{"compound": "AlCr5Se8", "space_group": "F-43m", "system": "(111) surface, ending in half a plane of Cr over Cr and 4 Se, from the bulk band edges", "method": "r²SCAN", "E_vac − E_CBM [eV]": 4.57}
{"compound": "ordered In₀.₇₅Al₀.₂₅N", "space_group": "Cm, #8", "system": "(001) facet, terminated by half a layer of In, with In and N beneath, from the bulk band edges", "method": "r²SCAN", "E_vac − E_CBM [eV]": 4.21}
{"compound": "Cs2Mn(SO4)2·6H2O", "space_group": "P21/c", "system": "(10-2) surface, ending in H over H and H, from the bulk band edges", "method": "HSE06", "E_vac − E_CBM [eV]": 0.47}
{"compound": "Sm(SeO₃)Cl", "space_group": "Pnma, #62", "system": "(101) facet, O-terminated, with Se beneath, from the bulk band edges", "method": "r²SCAN", "remark": "4f levels left out", "E_vac − E_CBM [eV]": 2.83}